Simulation summary

Task: estimate the r²SCAN+U result for Ni3MoO6 (R-3).
Answer: crystal density 5.73 g/cm3 and E_hull (compound itself excluded from the hull) 144 meV per atom